First-principles data

When IrTe2S6 (C2/m, #12) is calculated with r2SCAN+rVV10, the interband contribution to ε2 at 3 eV is 12 and the interband contribution to ε2 at 5 eV is 11.
We ran DFT (r2SCAN) on AuIrLaGe2 (P4/nmm, #129) and found that its C11 is 197 GPa, its C12 is 75.9 GPa, its C13 is 107 GPa, its C33 is 199 GPa, its C44 is 49.9 GPa and its C66 is 19.3 GPa.
When Al2RaSb2O7 (R32, #155) is calculated with DFT (r2SCAN), the aluminum 3p occupation number per atom is 0.7, the band center ε_3p − E_VBM of occupied Al states is -3.35 eV, the antimony 5s occupation number per atom is 1.4, the band center ε_5s − E_VBM of occupied Sb states is -5.65 eV, the antimony 5p occupation number per atom is 1.6 and the band center ε_5p − E_VBM of occupied Sb states is -3.00 eV.
We ran DFT (r2SCAN) on ordered Ti2Ga0.5Al0.5 (C2/m, #12) and found that its L* value is 79, its a* value is 1, its b* is 0.00 and its chroma C* is 1.
We ran DFT (r2SCAN) on PtY2Si3 (P6/mmm, #191) and found that its L* value is 76, its a* value is 0.00, its b* is 4 and its chroma C* is 4.
When Sr2MgGa3Sn4 (P-4m2) is calculated with DFT (r2SCAN), the Sr-4d N(EF) per eV per Sr atom is 0.17, the Ga-4s N(EF) per eV per Ga atom is 0.12, the Ga-4p N(EF) per eV per Ga atom is 0.19, the Sn-5s N(EF) per eV per Sn atom is 0.066 and the Sn-5p N(EF) per eV per Sn atom is 0.26.
We ran r2SCAN+rVV10 shifted to the HSE06 gap on Ca2SnSe4 (Pbam) and found that its refractive index at 589 nm for light polarized along a is 3.10, its refractive index n along [010] at λ = 589 nm is 3.27 and its refractive index for 589 nm light polarised parallel to the c-axis is 3.08.
When PdGa2Al (Cmcm) is calculated with DFT (r2SCAN), the Vzz(Pd) is 4.18 ×10²¹ V/m², the EFG asymmetry parameter η at the Pd site is 0.03, the absolute value of the nuclear quadrupole coupling constant of palladium is 66.8 MHz, the highest-frequency Pd NQR line is 20.0 MHz, the Vzz(Ga) is 1.55 ×10²¹ V/m² and the EFG asymmetry parameter η at the Ga site is 0.52.
When MoLaN3 (R3c, #161) is calculated with r2SCAN with spin–orbit coupling, the valence-band spin splitting is 0.00 meV and the energy separation of the spin-split conduction bands is 100 meV.
When TiUK2Se4 (P2/m, #10) is calculated with r2SCAN+rVV10, the electron density-of-states effective mass is 1.5 m0, the 300 K effective density of conduction-band states NC is 4.6e+19 cm^-3, the gap to the next-higher conduction band in the same spin channel is 0.21 eV, the energy of the opposite-spin conduction band minimum above the CBM is 0.48 eV, the hole mass is 1.4 m0 and the valence-band density-of-states effective mass is 3.4 m0.
We ran DFT (r2SCAN) on Al3Ru2 (I4/mmm, #139) and found that its hyperbolic bandwidth is 0.50 eV and its average interband ε₂ between 800 and 2500 nm is 9.2.
When RbAgCoCl4 (P21/m) is calculated with r2SCAN+U+rVV10 shifted to the HSE06 gap, the refractive index n along [010] at λ = 589 nm is 1.76, the index of refraction at 53° to the a-axis for a wavelength of 589 nm is 1.77 and the n (λ = 589 nm, E at 36° to c) is 1.81.
We ran DFT (r2SCAN) on RuNb8 (I4/mmm, #139) and found that its cell volume per atom is 17.4 Å³/atom.
We ran DFT (r2SCAN) on SnRh3Ba2 (R-3m, #166) and found that its electronic density of states at the Fermi level N(EF) is 0.50 per eV per atom.
We ran DFT (r2SCAN) on Dy5B2O6F9 (C2/c, #15) and found that its me* at 3° from a is 0.95 m0, its effective mass of electrons along the crystallographic b axis is 1.3 m0 and its me* (3° from c*) is 1.4 m0.
We ran DFT (r2SCAN) on MgMoO4 (P2/c) and found that its electron effective mass is 2.80 m0.